First-principles data

With MACE-MPA-0 (machine-learned potential), we obtain for Y replacing Zr in K<sub>2</sub>Li<sub>2</sub>ZrTe<sub>4</sub> (No. 5) (on 1 of 4 sublattice sites) a substitution energy of -0.18 eV.
Calculations on Al substituting for Mg in Ca4MgAu (F-43m) (1 in 4) with r2SCAN meta-GGA yield an average DOS within approximately ±0.4 eV of the Fermi level of 0.823 states/eV per atom.